| Crystal | Symmetry | Functional | Calculated bandgap [eV] |
|---|---|---|---|
| Al2 As3 In1 | #44 | mBJ | 1.91 |